Simulation summary

r²SCAN+rVV10 predicts that Ge4SSe2Te [Pm] has a conduction-band effective mass of 0.35 m0.

PBE predicts that a 2D form of PtPdSe2S2 has a conduction-band effective mass of 0.66 m0.

GLLB-SC gives Ba3AsPO8 [R3m] a conduction-band effective mass of 0.59 m0.

PBEsol predicts that Zn4S3Te [Cm] ((001)-plane biaxial strain: -3%) has a conduction-band effective mass of 0.16 m0.

AM05 gives Ruddlesden–Popper Sr3Ti2O7 [I4/mmm] ((001)-plane biaxial strain: +1%) a conduction-band effective mass of 0.60 m0.

PBE predicts that ZrGeO4 [P-4m2] has a conduction-band effective mass of 0.26 m0.

PBE+D3 predicts that Ge2N2O [Cmc2_1] (uniaxial [001] strain of +2.4%, laterally clamped) has a conduction-band effective mass of 0.31 m0.

PBEsol predicts that AlGa4P3As2 [R3m] (remark: doubtful) has a conduction-band effective mass of 0.16 m0.

r2SCAN predicts that GaAlO3 [R-3c] has a conduction-band effective mass of 0.34 m0.

vdW-DF-C09 gives Cd3SSe2 [Cm] a conduction-band effective mass of 0.08 m0.

PBEsol+SOC predicts that InAl2Sb3 (indium aluminum antimonide) [P3m1] (at a pressure of 3 GPa) (remark: doubtful) has a conduction-band effective mass of 0.33 m0.

PBEsol gives LaY2LuO6 (lanthanum yttrium lutetium oxide) [Pm] a conduction-band effective mass of 1.13 m0.

PBEsol gives Mg2TiSnO6 (magnesium titanium tin oxide) [R3] a conduction-band effective mass of 0.79 m0.

r²SCAN+D3(BJ)-ATM predicts that La2YAl3O9 [P-3m1] has a conduction-band effective mass of 0.53 m0.

LDA gives ZnSn3O4 (zinc tin oxide) [P4mm] (at a pressure of 1 GPa) (remark: doubtful) a conduction-band effective mass of 0.40 m0.

AM05 gives GeSi2N4 [Pm] (uniaxial [001] strain of -3%, laterally clamped) a conduction-band effective mass of 0.42 m0.

PBEsol predicts that Sc2InN3 (scandium indium nitride) [P-3m1] (uniaxial [0001] strain of +2%, laterally clamped) has a conduction-band effective mass of 0.48 m0.

revTPSS predicts that In2GaAlO6 (indium gallium aluminum oxide) [R3] has a conduction-band effective mass of 0.22 m0.

GFN1-xTB (tight binding) gives AlB3N4 [Imm2] (at 2 GPa) (remark: doubtful: it relaxed to a cell whose proportions differ from the given one's by over 8%) a conduction-band effective mass of 1.29 m0.

LDA predicts that Na6SiWO8 [P2] ((100) biaxial strain, ε∥ = +1%, ε⊥ = 0) (remark: doubtful) has a conduction-band effective mass of 3.52 m0.

r2SCAN gives BaAl2TiO6 [P4/mmm] a conduction-band effective mass of 1.00 m0.

PBEsol gives HgBe3S2Se2 [Pmm2] ((010) biaxial strain, ε∥ = +2%, ε⊥ = 0) a conduction-band effective mass of 0.23 m0.

GLLB-SC predicts that GeSi3O8 [P-4] ([100] axis strained uniaxially by +1%) has a conduction-band effective mass of 0.68 m0.

LDA gives Ge2ZnO3 [P4mm] (in the unit cell of Sn2ZnO3) a conduction-band effective mass of 0.68 m0.

PBE gives MgCd2Zn3O6 (magnesium cadmium zinc oxide) [C222] a conduction-band effective mass of 0.12 m0.

PBE+D3(BJ) predicts that Ga4TeSe3 [P3m1] (at 3 GPa) has a conduction-band effective mass of 0.30 m0.

PBE+U gives ZnHfO3 [R3c] a conduction-band effective mass of 0.40 m0.

PW91 predicts that Ga4Al2P3Sb3 [P-4m2] (-2.4% uniaxial strain along [110]) (remark: doubtful: the gap is so narrow that the bands may be inverted) has a conduction-band effective mass of 0.05 m0.

PBE predicts that LaSi2NbO8 [I-4m2] (in the unit cell of YSi2NbO8) (remark: doubtful) has a conduction-band effective mass of 2.55 m0.

PBE gives PbSrHf2O6 (lead strontium hafnium oxide) [Fm-3m] a conduction-band effective mass of 0.37 m0.

GFN1-xTB (tight binding) predicts that Ge3Si5 [Cm] ([100] axis strained uniaxially by -0.75%) (remark: doubtful: the gap is so narrow that the bands may be inverted) has a conduction-band effective mass of 0.29 m0.

r2SCAN predicts that BaSrTi2O6 (barium strontium titanium oxide) [Pm] has a conduction-band effective mass of 0.91 m0.